Computed values

Crystal; Space group; System; Theory; Frequency of the lowest Γ-point optical mode (negative values denote imaginary frequencies) [cm-1]
Ti2Pt3; No. 12; -; MACE-MPA-0 (machine-learned potential); 91.58
Ba3Sb2O8; No. 166; +1.2% biaxial strain in the (0001) plane; r²SCAN; -49.68
Pt7Ni; No. 225; -; PBEsol; 82.27
Mg2Zn2SeTe3; No. 115; -; PET-OMat-S (machine-learned potential); 42.73
molybdenum diarsenide; No. 12; -1.6% biaxial strain in the (001) plane; PBEsol; 140.0
Ag2ZnSnS3Se; No. 1; -; PBEsol; 25.92
BaCu2As2; No. 129; +3.6% shear strain between [001] and [100]; r²SCAN; 55.72
Li2GeSe2Te; No. 44; +3% biaxial strain in the (001) plane, other dimensions held; PBEsol; 56.43